- Fe2Al3Ga in C2: r2SCAN+rVV10 formation energy -0.13 eV per atom
- TaAl2 in P6/mmm, on the lattice of ZrAl2: PBEsol (remark: without LO-TO splitting) highest Γ-point phonon frequency 399 cm⁻¹
- rhombohedral Sr-Ni-Cu compound Sr2NiCu in R3m, no. 160: optB88-vdW (remark: doubtful) average Fermi velocity 4.086 10⁵ m/s
- monoclinic AsSI in C2/m, no. 12: r2SCAN+D3(BJ) electron effective mass m* 0.24 m0
- tetragonal TiTa2Si2 (titanium tantalum silicide) in P4/mbm, no. 127: PET-MAD-S 1.6 (machine-learned potential) elastic tensor component C44 127.8 GPa, ν_VRH 0.199, aggregate compressional wave velocity VP 5.791 km/s, shear sound speed (polycrystalline) 3.550 km/s, ΘD (elastic) 470.1 K
- KNbO3 in P4mm: r2SCAN+D3(BJ)-ATM computed E_gap 2.01 eV
- Ru2CuAl3 in P4/mmm: HSE12 elastic tensor component C33 329.5 GPa, elastic tensor component C44 104.7 GPa, ν_VRH 0.242, aggregate compressional wave velocity VP 6.740 km/s, shear sound speed (polycrystalline) 3.932 km/s, ΘD (elastic) 550.1 K
- trigonal Cd2Mn2SeTe3 in P3m1, no. 156, in the unit cell of Cd2Zn2SeTe3: PBEsol minimum optical phonon frequency ω_min at the Γ point (imaginary modes negative) 21.26 cm⁻¹
- CsLiHgTe2 in I-4m2: LDA atomic volume 30.8 Å3/atom
- Cs2KIrH6 in Fm-3m: MACE-MPA-0 (machine-learned potential) aggregate compressional wave velocity VP 2.926 km/s, shear sound speed (polycrystalline) 1.512 km/s, ΘD (elastic) 194.4 K
- monoclinic NiWO4 (nickel tungsten oxide) in P2/c, no. 13, under biaxial strain of +1.5% in the (100) plane: HSE06 (remark: not the ground state) minimum optical phonon frequency ω_min at the Γ point (imaginary modes negative) 89.92 cm⁻¹
- rhombohedral ZnSiN2 in R3m, no. 160, at 10 GPa: SevenNet-l3i5+D3(BJ) (machine-learned potential) atomic volume 10.0 Å3/atom
- LaTaO4 in C2/m: HSE06+BSE (remark: doubtful) binding energy of the first direct exciton 0.841 eV, first bright exciton energy EX 4.855 eV, 589 nm refractive index with excitonic contributions included 2.079
- rhombohedral FrRb2Ag3As2 (francium rubidium silver arsenide) in R-3m, no. 166, in the unit cell of FrRb2Ag3Sb2: PET-MAD-S 1.6 (machine-learned potential) minimum optical phonon frequency ω_min at the Γ point (imaginary modes negative) 24.91 cm⁻¹
- tetragonal Y-Zn-In compound Y3Zn2In in P4/mmm, no. 123: LDA average DOS within approximately ±0.4 eV of the Fermi level 0.787 states/eV per atom
- YPt2Zn in I4/mmm: HSE06 average DOS within approximately ±0.2 eV of the Fermi level 0.271 states/eV per atom, average Fermi velocity 8.437 10⁵ m/s
- hexagonal RbScTe2 (rubidium scandium telluride) in P63/mmc, no. 194: LDA atomic volume 31.3 Å3/atom
- rhombohedral Mg4ZnS3Se2 in R3m, no. 160, under biaxial strain of -1% in the (0001) plane: PBEsol ΔE vs. the undeformed cell 1.506 meV/atom, mean biaxial stress (tension positive) -1.049 GPa
- CuAu-type AgInS2: r2SCAN crystal density 4.857 g cm⁻³, mean nearest-neighbour distance 2.503 Å, unit-cell edge length a 4.021 Å, c-axis length 6.065 Å, average distance from the Ag site to its 4 nearest neighbors 2.549 Å [experiment: AgInS2 (chalcopyrite, I-42d): density = 4.97 g/cm³]
- orthorhombic CdMgSTe in Pmm2, no. 25, under biaxial strain of -2.25% in the (100) plane, other dimensions fixed: PBEsol ΔE vs. the undeformed cell 10.06 meV/atom, mean biaxial stress (tension positive) -2.646 GPa
- tetragonal NaCuMgSnSe4 in I-4, no. 82: r2SCAN minimum optical phonon frequency ω_min at the Γ point (imaginary modes negative) 52.35 cm⁻¹
- tetragonal Ca2TeH2 in I4/mmm, no. 139: r2SCAN electron effective mass m* 0.43 m0
- double perovskite NaK2GaF6: PBEsol ω_max(Γ) of the simulation cell 540.1 cm⁻¹
- orthorhombic Ti2W2Co2CuPt in Fmmm, no. 69: r2SCAN+rVV10 formation energy -0.06 eV per atom